DFT results

With r2SCAN+rVV10, we obtain for the bcc W (110)/Ir (110) interface an ideal work of separation of 6.14 J m-2, a shortest film–substrate distance of 2.53 angstrom and a contact potential Vc of -0.0546 eV.

With r2SCAN+rVV10, we obtain for Fm-3m TiN(100) on I41/amd CaCrO4(100) (remark: this method failed a lab check: work of separation) an ideal work of separation of 1.06 J m-2.

With r2SCAN+rVV10, we obtain for the orthorhombic BaTiO3 (100)/BaSnO3 (110) interface, lattice match 3 an ideal work of separation of 1.35 J m-2, a shortest film–substrate distance of 1.94 angstrom and an interfacial dipole shift of 0.331 eV.

With r2SCAN+rVV10, we obtain for the YRh2 (110)/Cs2PtCl6 (110) interface (remark: this method failed a lab check: work of separation) an ideal work of separation of 1.87 J m-2.

With HSE06 + SOC, we obtain for AlAs0.3125P0.6875/AlP on AlAs0.3125P0.6875(001) a CBO (second layer − the first layer) of -0.137 eV, a VBO (first layer − the second layer) of 0.170 eV, a computed bandgap of the first layer of 2.09 eV and a computed bandgap of the second layer of 2.13 eV.

With r2SCAN, we obtain for the CdZnTe2 (110)/PtGe2 interface an areal energy density of the interface of 0.809 J m-2.

With HSE06 + SOC, we obtain for the junction between InxGa1−xP (x = 0.25) and MgS1−xSex (x = 0.3125), strained to GaAs (110) (remark: this method failed a lab check: barrier for electrons) a CBO (second layer − the first layer) of 0.328 eV.

Calculations on the Cs (111)/Al4C3 (0001) interface with r2SCAN+rVV10 yield a shortest film–substrate distance of 3.51 angstrom and an interfacial dipole shift of -0.554 eV.

With r2SCAN+rVV10, we obtain for the Na (100)/TaP (101) interface, lattice match 4 an ideal work of separation of 1.82 J m-2, a shortest film–substrate distance of 2.69 angstrom and a contact potential Vc of -2.91 eV.

With r2SCAN+rVV10 with HSE06 band edges, we obtain for the triclinic HfZrO4 (001) [baddeleyite (001)]/GeSb2Te4 (0001) heterojunction a VBO (film − the substrate) of -3.54 eV and a CBO (film − the substrate) of 1.60 eV.

Calculations on R-3m PdCoO2(0001) on R-3 ScCl3(0001), fit 2 with r2SCAN+rVV10 with HSE06 band edges (remark: this method failed a lab check: a barrier's change between two metals on one substrate) yield an n-type barrier height of 1.07 eV and a p-type barrier height of 4.08 eV.

With r2SCAN+rVV10, we obtain for the Mg2Si (111)/ZnO (11-20) interface an ideal work of separation of 1.75 J m-2, a shortest film–substrate distance of 1.93 angstrom and an interfacial dipole shift of -1.49 eV.